First-principles data

Task: estimate the r²SCAN result for Zr₄Ni₃Pd (space group Pmm2).
Answer: mean atomic volume 17.2 Å³/atom

Task: estimate the r²SCAN result for V₂Rh₃Ir₃ (space group P6̄m2).
Answer: mean atomic volume 13.6 Å³/atom

Task: estimate the r2SCAN+rVV10 result for Sn₆PTe₃Se₂ (space group C2/m).
Answer: mean atomic volume 28.0 Å³/atom

Task: estimate the r²SCAN result for TiV₂C₂ (space group R3̄m).
Answer: mean atomic volume 10.6 Å³/atom

Q: What does r²SCAN give for Fe₁₀Al₆B (space group P3̄1m)?
A: The mean atomic volume is 12.2 Å³/atom.

Task: estimate the r2SCAN+rVV10 result for K3LaCe2S6 (space group C2/m).
Answer: mean atomic volume 28.2 Å³/atom

Task: estimate the r2SCAN+rVV10 result for SrLa₂P (space group R3m).
Answer: mean atomic volume 39.0 Å³/atom

Q: What does r²SCAN give for PdCuAl₂ (space group P4/mmm)?
A: The mean atomic volume is 13.6 Å³/atom.

Task: estimate the r²SCAN result for BaAu₂GaGe (space group I4̄m2).
Answer: mean atomic volume 23.2 Å³/atom

Q: What does r²SCAN give for MoRh₇ (space group Fm3̄m)?
A: The mean atomic volume is 13.9 Å³/atom.

Task: estimate the r²SCAN result for CrAl₁₄ (space group P4₂/mnm).
Answer: mean atomic volume 15.9 Å³/atom

Q: What does r²SCAN give for LiBeB₁₄ (space group Imma)?
A: The mean atomic volume is 7.4 Å³/atom.

Q: What does r2SCAN+rVV10 give for Cs₂PdSe₂ (space group Immm)?
A: The mean atomic volume is 31.7 Å³/atom.

Task: estimate the r²SCAN result for Nb₂Mo₄Zn₃C₃ (space group C2/c).
Answer: mean atomic volume 13.5 Å³/atom

Task: estimate the r²SCAN result for MgMnSn (space group P4/nmm).
Answer: mean atomic volume 20.9 Å³/atom

Task: estimate the r²SCAN result for B₆P (boron subphosphide) (space group R3̄m).
Answer: mean atomic volume 8.7 Å³/atom

Task: estimate the r2SCAN+rVV10 result for K₂UAs₂Se₆ (space group P1̄).
Answer: mean atomic volume 30.5 Å³/atom

Task: estimate the r²SCAN result for Fe12NiGe3 (space group Pm-3m).
Answer: mean atomic volume 12.0 Å³/atom

Task: estimate the r²SCAN result for YPtZn (space group Cmcm).
Answer: mean atomic volume 19.4 Å³/atom

Q: What does r²SCAN give for Ti₂FeRh (space group Fm3̄m)?
A: The mean atomic volume is 14.1 Å³/atom.

Task: estimate the r²SCAN result for ordered WMnFeGa₀.₅Al₀.₅ (space group P4̄m2).
Answer: mean atomic volume 13.2 Å³/atom

Q: What does r²SCAN give for YHf2Pt2 (space group I4/mmm)?
A: The mean atomic volume is 22.3 Å³/atom.

Q: What does r²SCAN give for Fe₅Rh₄Ir (space group P4/mmm)?
A: The mean atomic volume is 13.4 Å³/atom.

Q: What does r²SCAN give for Ca₃Pt₃Ga₈ (space group Immm)?
A: The mean atomic volume is 18.7 Å³/atom.